DFT results

With HSEsol, we obtain for a Sc_Cr center in chromium manganese oxide (CrMnO4) in #63 (1/6 substitution) (remark: not the ground state; doubtful: the cell's symmetry or starting geometry may have kept it from a lower structure) a calculated width of the largest electronic gap close to EF of 1.424 eV and a calculated HOMO-LUMO gap of 1.424 eV.
Calculations on a Sn_Ge center in germanium oxide (GeO2) in #46 (8.33% Sn-doped) with HISS yield a calculated width of the largest electronic gap close to EF of 6.654 eV and a calculated HOMO-LUMO gap of 6.654 eV. As measured, undoped GeO2 (rutile, P42/mnm) has a band gap of 4.68 eV.
Calculations on a Ge_Si center (site 1 of 5) in Ti3Si5C8 in #160 (5% Ge-doped) with HSE06 yield a calculated width of the largest electronic gap close to EF of 1.591 eV and a calculated HOMO-LUMO gap of 1.591 eV.
Calculations on a neutral Si_Zn center in zinc silicon nitride (ZnSiN2) in #160 (28-atom supercell) with DD-RSH-CAM yield a calculated width of the largest electronic gap close to EF of 2.732 eV and a calculated HOMO-LUMO gap of 2.732 eV.
Calculations on a Mn_Ag center in magnesium silver tin selenide (MgAg2SnSe4) in #121 (1/10 substitution) with HSE06 yield a calculated width of the largest electronic gap close to EF of 0.713 eV, a total spin moment per cell of 6 Bohr magnetons and a maximum atom-resolved spin moment of 4.470 Bohr magnetons.
Calculations on K2SCl6 in C2/m with CAM-B3LYP yield a calculated width of the largest electronic gap close to EF of 5.316 eV and a calculated HOMO-LUMO gap of 5.316 eV.
Calculations on a neutral V_N center (site 1 of 3) in Ga6N5P in #146 (24-atom supercell) with r²SCAN+D4 yield a calculated width of the largest electronic gap close to EF of 0.771 eV and a calculated HOMO-LUMO gap of 0.130 eV.
Calculations on a Sr_Ba center in lithium barium arsenide (LiBaAs) in #187 (1/8 substitution) with DD-RSH-CAM yield a calculated width of the largest electronic gap close to EF of 1.333 eV and a calculated HOMO-LUMO gap of 1.333 eV.
Calculations on indium gallium aluminum antimonide (InGaAl3Sb5) in #1 with PBEsol yield a calculated width of the largest electronic gap close to EF of 0.635 eV and a calculated HOMO-LUMO gap of 0.635 eV.
Calculations on Be3Zn3SeTe5 in P3m1 with DD-r²SCANH yield a calculated width of the largest electronic gap close to EF of 2.201 eV and a calculated HOMO-LUMO gap of 2.201 eV.
With HISS, we obtain for dipotassium hexafluoronickelate (K2NiF6) in #225 a calculated width of the largest electronic gap close to EF of 5.610 eV and a calculated HOMO-LUMO gap of 5.610 eV.
Calculations on an Ag_Pb center (site 1 of 3) in magnesium lead tin sulfide (MgPb3Sn2S6) in #156 (1/9 substitution) with HSE06 yield a calculated width of the largest electronic gap close to EF of 0.517 eV and a calculated HOMO-LUMO gap of 0.000 eV.